DFT results

Calculations on SiC2N4(100) (distorted by relaxation) on WN(10-10) with r2SCAN+rVV10 (remark: this method missed its lab check) yield a bulk ε_∞,zz of the film material (z along the film normal) of 2.49. Calculations on P4mm BaTiO3(110), distorted by relaxation, on monolayer WSe2 with r2SCAN+rVV10 (remark: this method missed its lab check) yield a bulk ε_∞,zz of the film material (z along the film normal) of 5.81. With r2SCAN+rVV10, we obtain for Pm-3m SrTiO3(110), distorted by relaxation, on P42/mnm IrO2(100) (remark: this method missed its lab check) a bulk ε_∞,zz of the film material (z along the film normal) of 5.65.